Computed values

## (11-23) Rh3Mg2Si surface (space group No. 166)
r2SCAN meta-GGA results
workfunction: 4.23 eV

## MnGa3 (space group P42/mnm), (101) surface
r2SCAN meta-GGA results
workfunction: 4.37 eV

## Ni2Ge (space group P63/mmc), (10-12) surface, no spin
r2SCAN meta-GGA results
workfunction: 4.83 eV

## (0 0 1) Tc2Th2C3 surface (space group No. 12)
r2SCAN meta-GGA results
workfunction: 3.73 eV

## (1 0 3) OsMn4V5 surface (space group No. 123)
r2SCAN meta-GGA results
workfunction: 4.09 eV

## V8Co (space group R-3), (0001) surface
r2SCAN meta-GGA results
workfunction: 3.72 eV

## Fe2VSi (space group Fm-3m), (211) surface
r2SCAN meta-GGA results
workfunction: 4.12 eV

## Ni (space group Fm-3m), (331) surface
r2SCAN meta-GGA results
workfunction: 4.44 eV
experiment: Ni (Fm-3m): work function 5.2 eV (typical value)

## (1 0 0) Zn3RhSr surface (space group No. 129)
r2SCAN meta-GGA results
workfunction: 3.66 eV

## (0 8 1) V3Ta2B6 surface (space group No. 65)
r2SCAN meta-GGA results
workfunction: 4.72 eV

## (1 0 3) RuLa2N3 surface (space group No. 71)
r2SCAN meta-GGA results
workfunction: 3.53 eV

## (1 0 2) AuBa surface (space group No. 62)
r2SCAN meta-GGA results
workfunction: 2.41 eV

## (1 1 0) Ga2Mn surface (space group No. 2)
r2SCAN meta-GGA results
workfunction: 4.44 eV

## (1 3 0) Ir4SrB4 surface (space group No. 86)
DFT (PBEsol) results
workfunction: 4.42 eV

## (0 1 -1) Cr6O11 surface (space group No. 2)
r2SCAN meta-GGA results
workfunction: 5.56 eV

## (0001) MgZn2-type Tc2Sc surface
r2SCAN meta-GGA results
workfunction: 2.95 eV